## [Ba(NO3)(H2O)8]⁺ in aqueous solution, distorted capped square antiprismatic, singlet, ligand bound by 1 O; ligand, in any protonation state: nitrate
B3LYP-D4/C-PCM with no outer waters results
length of the barium–oxygen bond to the ligand: 2.879 Å
shortest Ba–O(water) distance: 2.807 Å
length of the longest barium–water bond: 2.988 Å